r2SCAN with semicore states gives an O atom (bonded to 2 In and 1 Ga at 1.83 to 2.13 Å) (the higher in coupling of 2 such) in low-density a-InGaZnO4 (ρ = 5.24 g/cm³) (sample 1, generated by quenching, no defect introduced) (remark: such values missed their lab check; a learned potential made the glass) a ¹⁷O NMR quadrupolar coupling parameter C_Q of 4.72 MHz.